First-principles data

| Crystal | Space group | Functional | Result |
|---|---|---|---|
| Cu1 Ga4 Ir5 | No. 123 | r²SCAN | shear modulus 92.2 GPa; Young's modulus 246 GPa; Poisson ratio 0.33; density 15.9 g/cm³; hydrostatic bulk modulus 247 GPa; universal anisotropy index 0.02 |
| MgTiCo2 | Fm-3m | r²SCAN | net magnetic moment 0.0 μB per atom |
| B2 Gd1 Li3 O6 | No. 14 | r²SCAN | electron density of states mass 44 m_e; effective density of conduction states at 300 K 7.4e+21 per cm³; distance to the next conduction band of its spin 0.00 eV; hole mass 5.6 m_e; hole density of states mass 5.1 m_e; effective density of valence states at 300 K 2.9e+20 per cm³ |
| Ag1 Au2 Sn1 | No. 59 | r²SCAN | permittivity at 633 nm (ε1) -15; permittivity at 633 nm (ε2) 27 |
| Re4Si7 | Cm | r²SCAN | mean Bader basin volume (Re) 17.5 Å³; mean Bader basin volume (Si) 11.5 Å³ |
| F1 Na5 O16 Si4 Y4 | No. 82 | r²SCAN shifted to the HSE06 gap | refractive index at long wavelengths 1.69; electronic permittivity 2.87; refractive index at 589 nm 1.71; birefringence at long wavelengths 0.007; birefringence at 589 nm 0.007; Abbe number 62 |
| Ga2 K2 Se3 | No. 12 | r²SCAN+rVV10 | field gradient Vzz (Ga) -8.02 ×10²¹ V/m²; field gradient's asymmetry (Ga) 0.03; quadrupole coupling size (Ga) 33.2 MHz; highest NQR line (Ga) 16.6 MHz |
| Al1 Ce1 K2 O12 Si4 | No. 15 | r²SCAN+U | magnetisation 0.038 T |